DFT results

gas-phase reaction HfCp2Cl2 + cyclo[OSiH2OSiH2] → Hf(OSiH2OSiH2(cyclo[CHCHCHCHCH]))CpCl2, second reactant: a molecular model of a siloxane ring of two Si; surface modeled: silica | ωB97X-D3(BJ) | Hirshfeld partial charge on Hf in the reaction product 0.64 e | Hirshfeld charge q(Si) at the product's reaction site 0.42 e